Computed values

- H-terminated InP(001)-(2×2), neutral C atom on P's site, one H per dimer, 1.39 nm² cell: HSE06-D3(BJ)//r2SCAN+rVV10 (remark: r2SCAN+rVV10 missed its lab check; a carrier lies partly on the slab's underside) segregation energy from the ninth atomic layer to the top atomic layer (a covered site) (negative if favourable) -1.22 eV, segregation energy from the ninth atomic layer to the top atomic layer (a threefold site next to one anion) (negative if favourable) -0.64 eV, segregation energy from the ninth atomic layer to the third atomic layer (negative if favourable) -0.38 eV, segregation energy from the ninth atomic layer to the seventh atomic layer (negative if favourable) -0.11 eV
- H-terminated GaP(001)-(2×2), neutral As atom on P's site, one H per dimer, 1.18 nm² cell: r2SCAN+rVV10 (remark: this method missed its lab check) segregation energy from the ninth atomic layer to the top atomic layer (a covered site) (negative if favourable) 0.12 eV, segregation energy from the ninth atomic layer to the top atomic layer (a threefold site next to one anion) (negative if favourable) -0.27 eV, segregation energy from the ninth atomic layer to the third atomic layer (negative if favourable) -0.17 eV, segregation energy from the ninth atomic layer to the fifth atomic layer (negative if favourable) -0.01 eV, segregation energy from the ninth atomic layer to the seventh atomic layer (negative if favourable) -0.04 eV
- H-terminated GaP(001)-(2×2), neutral C atom on P's site, one H per dimer, 1.18 nm² cell: rev-vdW-DF2//r2SCAN+rVV10 (remark: r2SCAN+rVV10 missed its lab check) segregation energy from the ninth atomic layer to the top atomic layer (a covered site) (negative if favourable) -0.36 eV, segregation energy from the ninth atomic layer to the top atomic layer (a threefold site next to one anion) (negative if favourable) 0.24 eV, segregation energy from the ninth atomic layer to the third atomic layer (negative if favourable) -0.31 eV, segregation energy from the ninth atomic layer to the fifth atomic layer (negative if favourable) -0.04 eV, segregation energy from the ninth atomic layer to the seventh atomic layer (negative if favourable) -0.08 eV